DFT results

## Sc7Ge2Te2 [Imm2]
r2SCAN results
shear modulus μ: 42 GPa
E: 107 GPa

## Ni2MnGa [I4/mmm]
r2SCAN results
shear modulus μ: 70 GPa
E: 183 GPa